amorphous form of InGaZnO₄, Zn atom (bonded to 5 O; 3.52 Å from the defect) at interstitial H (charge -1; as H on metal; nearest metals Zn at 1.7 Å, In at 1.8 Å, Ga at 2.9 Å, Zn at 3.0 Å and In at 3.2 Å); LAK on r2SCAN geometries (remark: such values missed their lab check; a learned potential made the glass; usually not the lowest form at this charge; includes a lasting rearrangement of the glass); nuclear quadrupole coupling constant C_Q of ⁶⁷Zn 12.7 MHz
RuCp2 adsorbed on bare α-quartz SiO2(0001), closed by siloxane bridges, coverage 0.70 per nm², intact; CCSD(T)-corrected RPA+rSE//r2SCAN+rVV10 (remark: not checked against measurements; the cluster correction is less sure than usual); ΔE_ads (negative means binding) -0.39 eV